Au5Ag (Amm2) by r2SCAN meta-GGA => resistivity times mean free path along worst axis 10.7 ×10⁻¹⁶ Ω m²
WNiEuSrO6 (F-43m) by r2SCAN+U => energy above hull 45 meV/atom, density 7.83 g/cm³
Hf2BBi (P63/mmc) by r2SCAN meta-GGA => resistivity times mean free path along worst axis 16.3 ×10⁻¹⁶ Ω m²
Au10Pt2La (Fmmm) by r2SCAN meta-GGA => states at the Fermi level 0.35 per eV per atom
V2KRb2CsO7 (C2/m) by r2SCAN with spin–orbit coupling => valence spin splitting 0.00 meV, valence spin splitting coefficient α 0.00 eV Å, conduction spin splitting 0.00 meV, conduction spin splitting coefficient α 0.00 eV Å
K3In(IO3)6 (P-1) by r2SCAN meta-GGA => elastic constant (C45) 4.4 GPa, elastic constant (C46) -4.5 GPa, elastic constant (C56) -1.2 GPa
Cd4ZnF10 (R-3m) by r2SCAN meta-GGA => formation energy -2.48 eV per atom
TlZn2KSb2 (P-3m1) by r2SCAN+rVV10 => calculated least direct gap 0.97 eV, calculated band gap with spin-orbit coupling 0.55 eV
GaZn3Cu4Sr2 (P-4m2) by r2SCAN meta-GGA => width of hyperbolic range 0.00 eV, mean interband ε2 from 800 to 2500 nm 47
Al9Ir3Gd2 (Cmcm) by r2SCAN meta-GGA => mean Bader charge (Gd) 1.39 e, mean Bader charge (Ir) -5.02 e, mean Bader charge (Al) 1.37 e
RhZn2O4 (P4122) by r2SCAN meta-GGA => formation energy -1.29 eV per atom
In2ZnTe2Se2 (C2) by r2SCAN+rVV10 => nearest neighbours (Zn–Se) 2.48 Å, nearest neighbours (In–Se) 2.62 Å, nearest neighbours (Zn–Te) 2.65 Å
Ag3PdCa (P21/m) by r2SCAN meta-GGA => width of hyperbolic range 0.00 eV, mean interband ε2 from 800 to 2500 nm 28
SnRuMg (Imma) by r2SCAN meta-GGA => reflectance (450 nm) 36 %, reflectance (550 nm) 42 %, reflectance (633 nm) 42 %, reflectance (650 nm) 43 %
Zr3Co2Zn (P4/mmm) by r2SCAN meta-GGA => mean Bader basin volume (Zr) 15.2 Å³, mean Bader basin volume (Co) 18.9 Å³, mean Bader basin volume (Zn) 19.5 Å³
Sc5SiS5 (C2/m) by r2SCAN meta-GGA => absorption of a small sphere in water (400 to 700 nm) 13 μm²/μm³, absorption of a small sphere in water (700 to 1350 nm) 6.5 μm²/μm³
TlFeAs2O8 (I-4m2) by r2SCAN+U => nearest neighbours (As–O) 1.69 Å, nearest neighbours (Fe–O) 2.15 Å, nearest neighbours (Tl–O) 2.22 Å
C3H9ClN4O7 (P-1) by r2SCAN+rVV10 => elastic constant (C44) 7.9 GPa, elastic constant (C55) 6.7 GPa, elastic constant (C66) 6.6 GPa, elastic constant (C14) -1.6 GPa, elastic constant (C15) -1.2 GPa, elastic constant (C16) -2.7 GPa
Al4FeMn3 (P4/mmm) by r2SCAN meta-GGA => volume 13.6 Å³ per atom
MgTmTbS4 (Imma) by r2SCAN meta-GGA => hole mass (along b) 1.2 m_e, hole mass (along c) 1.2 m_e, hole mass (along a) 1.3 m_e
Ca4SbNSe (Cmcm) by r2SCAN+rVV10 => calculated least direct gap 1.39 eV, calculated band gap with spin-orbit coupling 1.01 eV
Sn4AgSr (P21/m), Mössbauer hyperfine parameters of 119Sn by r2SCAN meta-GGA => mean isomer shift against CaSnO3 or SnO2 2.58 mm/s
BaSn2O3 (C2) by r2SCAN meta-GGA => distance to the next valence band 0.44 eV
TiBaTeO6 (P-31c) by r2SCAN meta-GGA => gap slope with pressure 11.6 meV/GPa, calculated gap slope with log volume -1.04 eV, calculated least direct gap slope with log volume -0.92 eV, hydrostatic bulk modulus 89.6 GPa
ScTiAu4Al2 (P4/mmm) by r2SCAN meta-GGA => volume 17.0 Å³ per atom
In2Sb (P-3m1) by r2SCAN+rVV10 => nearest neighbours (In–Sb) 3.00 Å
Bi2Pt6P (C2/m) by r2SCAN meta-GGA => volume 18.0 Å³ per atom
Sr2RhTiO6 (Fm-3m) by r2SCAN meta-GGA => shear modulus 103 GPa, Young's modulus 261 GPa, Poisson ratio 0.27, density 5.86 g/cm³, hydrostatic bulk modulus 189 GPa, universal anisotropy index 0.05
NbMnCs2Se4 (Fddd) by r2SCAN+rVV10 => mean Bader charge (Cs) 0.81 e, mean Bader charge (Mn) 0.96 e, mean Bader charge (Nb) 1.50 e, mean Bader charge (Se) -1.02 e
ullmannite-type PdSbSe by r2SCAN meta-GGA => elastic constant (C11) 150 GPa, elastic constant (C12) 62.1 GPa, elastic constant (C44) 30.4 GPa
CuMn5Se8 (F-43m) by r2SCAN meta-GGA => mean Bader charge (Cu) 0.49 e, mean Bader charge (Mn) 1.19 e, mean Bader charge (Se) -0.81 e
GaSnBiTe (R3m) by r2SCAN+rVV10 => permittivity at 633 nm (ε1) 18, permittivity at 633 nm (ε2) 11